DFT results

At the HSEsol level, the (100) surface plane of LiAgMoO4 (space group I-4) (7.6 Å film) shows a theoretical energy band gap of 4.35 eV.